{"compound": "tetragonal In2MgSe4", "space_group": "I-42m, no. 121", "method": "HSE", "calculated bandgap [eV]": 2.00}
{"compound": "orthorhombic H4PdSr", "space_group": "Immm, no. 71", "method": "HSEsol", "calculated minimum vertical band gap [eV]": 3.174, "mh* (harmonic average over directions) [m_e]": 0.583, "Voigt–Reuss–Hill shear modulus [GPa]": 18.33, "polycrystalline Young's modulus (Hill) [GPa]": 47.78, "Voigt-Reuss-Hill Poisson ratio ν_VRH": 0.303, "aggregate compressional wave velocity VP [km s⁻¹]": 3.762}
{"compound": "trigonal C5CrSi3Ti", "space_group": "P3m1, no. 156", "system": "+0.5% biaxial strain in the (0001) plane", "method": "r2SCANh", "volume per atom [Å³ per atom]": 11.1}
{"compound": "monoclinic Al3InN3Sb", "space_group": "Pm, no. 6", "method": "r²SCAN", "ρ_calc [g cm⁻³]": 4.469, "mean distance to the closest neighbouring atom [Å]": 1.979, "lattice constant a [Å]": 6.320, "lattice constant b [Å]": 3.201, "lattice parameter c [Å]": 6.603, "angle between the a and c axes of the conventional cell [deg]": 90.34}
{"compound": "monoclinic Cl3Cs2FKRb", "space_group": "Pm, no. 6", "method": "GGA-PBEsol", "transverse acoustic velocity vT in polycrystalline form [km s⁻¹]": 1.289, "θD from elastic constants [K]": 131.4}
{"compound": "monoclinic Ca4FeMnN4", "space_group": "Cm, no. 8", "method": "HSE", "remark": "not the ground state; doubtful", "E_form [eV per atom]": -0.66}
{"compound": "rhombohedral Ni2PtSi4", "space_group": "R-3m, no. 166", "system": "at 3 GPa", "method": "PBEsol+DMFT", "largest lasting magnetic moment of any d shell in the paramagnetic regime [μ_B]": 0.020, "maximum equal-time d-shell moment [μ_B]": 0.967, "mass enhancement m*/m": 1.040}
{"compound": "Ti4AlN2S", "space_group": "P-6m2", "method": "HSE", "remark": "without LO-TO splitting", "highest Γ-point phonon frequency [cm-1]": 593}
{"compound": "L12 Co3Pt", "method": "HISS", "remark": "doubtful: the cell isn't fully relaxed", "calculated bandgap [eV]": 0.00}
{"compound": "B2 AlCo", "system": "+3% biaxial strain in the (111) plane", "method": "AM05", "lowest optical phonon frequency at Γ (imaginary shown as negative) [cm-1]": 297.9}
{"compound": "Cs3FBr2", "space_group": "P-3m1", "method": "BLYP", "volume per atom [Å³ per atom]": 44.7}
{"compound": "Ag2CdSiTe4", "space_group": "I-42m", "system": "on the lattice of Ag2ZnSiTe4", "method": "SevenNet-l3i5 (machine-learned potential)", "lowest optical phonon frequency at Γ (imaginary shown as negative) [cm-1]": 17.99}